First-principles data

I4_1/amd Sn (110)/R3m MoS2 (0001) stack by r2SCAN+rVV10 (remark: this method failed a lab check: work of separation) => work of separation per unit area 0.38 J/m^2
I-42d ZnSiAs2 (110)/Fdd2 Au2O3 (010) stack by r2SCAN+rVV10 => work of separation per unit area 3.09 J/m^2, shortest nearest-neighbour distance across the interface 1.70 angstrom, interface dipole -0.98 eV
I4/mcm Ta2Si (101)/P-3m1 Sm2O2Se (01-11) stack by r2SCAN+rVV10 (remark: this method failed a lab check: work of separation) => work of separation per unit area 1.56 J/m^2
bilayer LuTe3 by r2SCAN+rVV10 (remark: this method failed a lab check: work of separation) => separation energy per unit area 0.385 J/m^2